Simulation summary

Task: estimate the r2SCAN+rVV10 result for SnCl4 adsorbed on amorphous Si3N4, surface groups: 4.3 NH2/nm² + 4.3 NH/nm² (1.16 nm² cell) (remark: one patch of a glass that a learned potential made; the slab has a lower form).
Answer: d_min(Sn_molecule–N_surface) 2.27 angstrom, d_min(Cl_molecule–H_surface) 2.48 angstrom, maximum relative elongation of the molecule's Sn–Cl bonds on adsorption 6 % and net Bader charge of the adsorbed molecule -0.33 e